Simulation summary

We ran r2SCAN+rVV10 on amorphous As29Se53Te18 (remark: a learned potential made the glass; this method failed its lab check; its conductivities tend to be low) and found that its thermal conductivity at 100 K from Allen-Feldman theory is 0.132 W/(m·K), its thermal conductivity at 150 K from Allen-Feldman theory is 0.139 W/(m·K), its thermal conductivity at 200 K from Allen-Feldman theory is 0.141 W/(m·K), its thermal conductivity at 250 K from Allen-Feldman theory is 0.143 W/(m·K), its thermal conductivity at 400 K from Allen-Feldman theory is 0.144 W/(m·K) and its thermal conductivity at 500 K from Allen-Feldman theory is 0.145 W/(m·K).
We ran r2SCAN+rVV10 on amorphous 78.5HfO2-10.5Y2O3-11SiO2 (mol%) (remark: a learned potential made the glass; this method failed its lab check; its conductivities tend to be low) and found that its thermal conductivity at 600 K from Allen-Feldman theory is 0.935 W/(m·K).
When amorphous 55.8ZnO-21.2In2O3-23SnO2 (mol%) is calculated with r2SCAN+rVV10 (remark: a learned potential made the glass; this method failed its lab check; its conductivities tend to be low), the thermal conductivity at 100 K from Allen-Feldman theory is 0.448 W/(m·K), the thermal conductivity at 150 K from Allen-Feldman theory is 0.585 W/(m·K), the thermal conductivity at 200 K from Allen-Feldman theory is 0.679 W/(m·K), the thermal conductivity at 250 K from Allen-Feldman theory is 0.742 W/(m·K), the thermal conductivity at 400 K from Allen-Feldman theory is 0.838 W/(m·K) and the thermal conductivity at 500 K from Allen-Feldman theory is 0.865 W/(m·K).
We ran r2SCAN+rVV10 on amorphous Sb33Sn15Se52 (remark: a learned potential made the glass; this method failed its lab check; its conductivities tend to be low) and found that its thermal conductivity at 600 K from Allen-Feldman theory is 0.197 W/(m·K).